Task: estimate the BLYP result for a (100)-oriented surface of TiNiGeSi [No. 31] (film thickness 7.7 Å).
Answer: N(E) within ~0.2 eV of EF 0.564 states/eV per atom